Task: estimate the GW (G₀W₀@r²SCAN) result for hexagonal HfSSe [P63mc, hexagonal] (+0.75% uniaxial strain parallel to [1-100]).
Answer: computed smallest direct gap 2.607 eV